formula; system; functional; ionization potential (IP) [eV]
P; sheet; WC; 6.01